DFT-PBEsol predicts that MoNb₂Zr in P4/mmm, no. 123 has a C13 of 114.4 GPa, a C33 of 213.6 GPa, a C44 of 45.34 GPa, a ν (Hill average) of 0.357, a longitudinal wave speed cL in a polycrystal of 5.164 km/s and a transverse elastic wave velocity in the polycrystal of 2.436 km/s.